{"compound": "Pd4SiGe3", "space_group": "Pm", "method": "WC", "remark": "doubtful: it includes the strain energy of another functional's geometry", "heat of formation [eV atom⁻¹]": -0.5}